{"formula": "Nb2MnNi9", "sg": "P4/mmm", "xc": "r2SCAN meta-GGA", "states at the Fermi level [per eV per atom]": 0.26}
{"formula": "Hf2MnCoIr2Al2", "sg": "No. 115", "xc": "r2SCAN meta-GGA", "states at the Fermi level [per eV per atom]": 0.29}
{"formula": "Zr3NiIrPdAl3", "sg": "No. 174", "xc": "r2SCAN meta-GGA", "states at the Fermi level [per eV per atom]": 0.35}
{"formula": "Y4NiPt3", "sg": "No. 25", "xc": "r2SCAN meta-GGA", "states at the Fermi level [per eV per atom]": 0.70}
{"formula": "SrBi2Sb", "sg": "No. 123", "xc": "r2SCAN+rVV10", "states at the Fermi level [per eV per atom]": 0.46}
{"formula": "ScIrPt2", "sg": "No. 123", "xc": "r2SCAN meta-GGA", "states at the Fermi level [per eV per atom]": 0.65}
{"formula": "V4Ru5Ge", "sg": "No. 123", "xc": "r2SCAN meta-GGA", "states at the Fermi level [per eV per atom]": 0.87}
{"formula": "NdNi4Si", "sg": "No. 65", "xc": "r2SCAN meta-GGA", "states at the Fermi level [per eV per atom]": 0.64}